DFT results

When a (100)-oriented surface of Ni₂Cu₅ [No. 12] (4.1 Å thick film) is calculated with DFT-PBEsol, the surface energy is 2.07 J/m2. We ran DFT-PBEsol on a (110)-oriented surface of B1 indium(III) nitride (9.8 Å thick film) and found that its surface energy is 1.65 J/m2. We ran DFT-PBE on a (111)-oriented surface of cubic silver(I) oxide [No. 224] (11.1 Å thick film) and found that its surface energy is 0.48 J/m2. When a (112̄0)-oriented surface of 1T-platinum ditelluride (10.1 Å thick film) is calculated with PET-MAD-S 1.6 (machine-learned potential), the surface energy is 0.83 J/m2. Measurements on Au (fcc, Fm-3m) find a mean surface energy of 1.4 J/m². When a (111)-oriented surface of fcc gold (7.1 Å thick film) is calculated with EAM (force field), the surface energy is 1.17 J/m2. When a (100)-oriented surface of alpha-cristobalite germania [No. 92] (7.5 Å thick film) is calculated with DFT-PBE, the surface energy is 0.45 J/m2. When a (112̄0)-oriented surface of MnFeNi [No. 156] (3.6 Å thick film) is calculated with vdW-DF-C09 (remark: doubtful: it includes the strain energy of another functional's geometry), the surface energy is 3.71 J/m2. Measurements on InP (F-43m) find a surface energy of 0.86 J/m² ((110) face, fracture surface energy). When a (110)-oriented surface of rock-salt indium(III) phosphide [No. 225] (3.9 Å thick film) is calculated with DFT-PBEsol (remark: doubtful: it includes the strain energy of another functional's geometry), the surface energy is 0.60 J/m2. When a (010)-oriented surface of BaGa₂As₂ [No. 14] (10.1 Å thick film) is calculated with PET-MAD-S 1.6+D3(BJ) (machine-learned potential), the surface energy is 1.01 J/m2. We ran DFT-PBEsol on a (112̄0)-oriented surface of GaAlNAs [No. 156] (10.6 Å thick film) and found that its surface energy is -0.10 J/m2. When a (110)-oriented surface of Hf₂CN [No. 123] (9.1 Å thick film) is calculated with SevenNet-l3i5 (machine-learned potential), the surface energy is 1.56 J/m2. When Ag (Fm-3m) is measured, the mean surface energy is 1.14 J/m². We ran EAM (force field) on a (0001)-oriented surface of 4H hexagonal elemental silver (7.0 Å thick film) and found that its surface energy is 0.62 J/m2. In experiments on MgO (Fm-3m), the mean surface energy is 0.957 J/m² (surface free energy, from surface enthalpy and entropy, powder heat capacity calorimetry). We ran revTPSS on a (110)-oriented surface of B1 magnesia (7.5 Å thick film) and found that its surface energy is 2.39 J/m2. We ran PBEsol+D3(BJ) on a (100)-oriented surface of CdZn₂S₃ [No. 119] (3.9 Å thick film) (remark: doubtful: it includes the strain energy of another functional's geometry) and found that its surface energy is 0.69 J/m2. We ran DFT-PBE on a (110)-oriented surface of RhNiAl₂ [No. 123] (10.4 Å thick film) (remark: doubtful: it includes the strain energy of another functional's geometry) and found that its surface energy is 1.56 J/m2. When the (11-20) surface of BeGePAs [R3m] (7.5 Å film) is calculated with DFT-PBEsol, the surface energy is 0.89 J/m2. When a (010)-oriented surface of MgCd₂Zn₂Te₅ [No. 44] (4.5 Å thick film) is calculated with PBE+D3 (remark: doubtful: it includes the strain energy of another functional's geometry), the surface energy is 0.40 J/m2. When a (110)-oriented surface of Cs₂AgGaF₆ [No. 225] (9.5 Å thick film) is calculated with PBE+D3 (remark: doubtful: it includes the strain energy of another functional's geometry), the surface energy is 0.45 J/m2. We ran DFT-PBE on a (010)-oriented surface of Hf₂TiCN₂ [No. 44] (6.8 Å thick film) and found that its surface energy is 1.45 J/m2. We ran EAM (force field) on a (001)-oriented surface of Pt₃Ag₂ [No. 12] (4.5 Å thick film) and found that its surface energy is 1.53 J/m2. When a (010)-oriented surface of CoNiSi₂ [No. 31] (15.5 Å thick film) is calculated with MACE-MPA-0 (machine-learned potential), the surface energy is 2.24 J/m2. We ran DFT-PBEsol on a (010)-oriented surface of CSi₂N₄ [No. 11] (4.1 Å thick film) and found that its surface energy is 2.13 J/m2. We ran DFT-PBE on a (010)-oriented surface of AuAlS₃ [No. 9] (11.3 Å thick film) (remark: doubtful: it includes the strain energy of another functional's geometry) and found that its surface energy is 0.39 J/m2. We ran DFT-PBEsol on the (010) surface of CoWP [Pnma] (3.8 Å film) (remark: doubtful: it includes the strain energy of another functional's geometry) and found that its surface energy is 2.64 J/m2.